DFT results

| Compound | Space group | Case | Method | Remark | γ_surf [J m⁻²] |
|---|---|---|---|---|---|
| AgAsS(001) slab | Pnma | t_film = 14.8 Å | PET-OMat-S (machine-learned potential) | - | 0.7 |
| InPd4Sb3 | Imm2 | (010) surface, 11.2 Å film | DFT-LDA | doubtful: it includes the strain energy of another functional's geometry | 1.4 |
| MnNi5(010) slab | Cmmm | t_film = 5.2 Å | hybrid DFT (HSE06) | doubtful: it includes the strain energy of another functional's geometry | 2.0 |
| HgBi2(10-10) slab | P-3m1 | t_film = 3.9 Å | hybrid DFT (HSE06) | doubtful: it includes the strain energy of another functional's geometry | 0.3 |